DFT results

vdW-DF-cx run on PtCuAl in F-43m, (110) surface, 4.1 Å film finished: density of states within about 0.2 eV of the Fermi level = 0.390 states/eV per atom
hybrid DFT (HSE06) run on V₃N₂(0001) slab in R3̄c, rhombohedral, 7.1 Å thick finished: work function = 5.27 eV